First-principles data

At the r2SCAN meta-GGA level, Zn3Hg2S3Se2 [R3m, no. 160] shows a lattice parameter a of 3.992 Å and a lattice parameter c of 50.39 Å.
According to r2SCAN meta-GGA, Ba substituting for Sr in Sr2RuTlO6 [C2/m] (1 in 6) (remark: not the ground state) has a lattice parameter a of 9.962 Å, a b-axis lattice constant of 5.799 Å, a lattice parameter c of 5.840 Å, an average of the 5 shortest interatomic distances from the doping site of 2.759 Å and a volume change per atom of 1.074 %.
According to r2SCAN meta-GGA, ZnTe [P6_422, no. 181] has a lattice parameter a of 4.297 Å and a lattice parameter c of 9.724 Å.
According to r²SCAN+D3(BJ), I substituting for Se (site 1 of 2) in Mo2S3Se [R3m, no. 160] (substitution level 1/6) has a lattice parameter a of 3.211 Å, a lattice parameter c of 75.48 Å, an average of the 3 shortest interatomic distances from the doping site of 2.799 Å and a volume change per atom of 1.399 %.
According to r²SCAN+D3(BJ), Sn substituting for Bi (site 3 of 4) in BiBr [P-1, no. 2] (substitution level 1/16) has a lattice parameter a of 4.264 Å, a b-axis lattice constant of 7.062 Å, a lattice parameter c of 19.62 Å, an average of the 3 shortest interatomic distances from the doping site of 2.939 Å and a volume change per atom of 0.128 %.
According to r2SCAN meta-GGA, Bi substituting for Ag in chalcopyrite InAgSe2 (substitution level 1/8) has a lattice parameter a of 6.289 Å, an average of the 4 shortest interatomic distances from the doping site of 2.877 Å and a volume change per atom of 3.680 %.
At the r2SCAN meta-GGA level, SrNb7O9 [P4/mmm] shows a lattice parameter a of 4.189 Å and a lattice parameter c of 12.31 Å.
At the r2SCAN meta-GGA level, Sc substituting for Hf in HfCu2P2 [P-3m1, no. 164] (substitution level 1/6) shows a lattice parameter a of 3.784 Å, a lattice parameter c of 6.139 Å, an average of the 6 shortest interatomic distances from the doping site of 2.669 Å and a volume change per atom of 0.174 %.